Al substituting for Cu at the metastable form of the coincidence interface of Al-terminated θ-CuAl2(001) with Ta-terminated WC-type TaN(0001), interface area per antisite atom 1.08 nm², commensurate at 3:15 surface cells, 15° twist, TaN strains 0.1% / -3.7%; PBEsol (remark: the same calculation in r2SCAN missed its lab check; an idealized interface, with no sites tried inside the TaN; the clean interface may be only metastable; the fracture surfaces are metastable; a lower, rearranged form on a fracture surface isn't counted; may depend strongly on the coverage; the conductor would break within itself first); per-antisite change in the ideal work of separation (Rice–Wang), TaN fracture surface, negative if embrittling -0.09 eV